First-principles data

We ran r2SCAN on Mg2Pd5Sb (Pbam) and found that its heat of formation is -0.64 eV atom⁻¹.
When tetragonal GaZn2V (P4/mmm, #123) is calculated with r2SCAN, the heat of formation is -0.18 eV atom⁻¹.
We ran r2SCAN on cubic FeCu6GeSe8 (F-43m, #216) and found that its heat of formation is -0.29 eV atom⁻¹.
When tetragonal CoTa4P (P4/mcc, #124) is calculated with r2SCAN, the heat of formation is -0.48 eV atom⁻¹.
When monoclinic TaInPb2O6 (C2/m, #12) is calculated with r2SCAN, the heat of formation is -2.07 eV atom⁻¹.
When paranatrolite (Na2Al2Si3O10·3H2O) is calculated with r2SCAN, the heat of formation is -2.30 eV atom⁻¹.
When rhombohedral AgMg3Ba2 (R-3m, #166) is calculated with r2SCAN, the heat of formation is -0.09 eV atom⁻¹.
We ran r2SCAN on orthorhombic RbH3Te (Pnnm, #58) and found that its heat of formation is -0.39 eV atom⁻¹.
We ran r2SCAN+rVV10 on Fr2Pt3Te4 (Fmmm) and found that its heat of formation is -0.70 eV atom⁻¹.
We ran r2SCAN on monoclinic Fe2Mn5 (C2/c, #15) and found that its heat of formation is 0.08 eV atom⁻¹.
We ran r2SCAN+rVV10 on orthorhombic TiCu2Fr2Te4 (C222, #21) and found that its heat of formation is -0.83 eV atom⁻¹.
We ran r2SCAN+rVV10 on orthorhombic TlBr2Cl (Pnna, #52) and found that its heat of formation is -0.69 eV atom⁻¹.
We ran r2SCAN on tetragonal Fe3Zr2Hf (P4/mmm, #123) and found that its heat of formation is -0.06 eV atom⁻¹.
When La2Rh3Sn (R-3m) is calculated with r2SCAN, the heat of formation is -0.81 eV atom⁻¹.
We ran r2SCAN+rVV10 on rhombohedral NpMgCl6 (R-3, #148) and found that its heat of formation is -2.19 eV atom⁻¹.
We ran r2SCAN on tetragonal Ga4InIrLa (P4/mmm, #123) and found that its heat of formation is -0.58 eV atom⁻¹.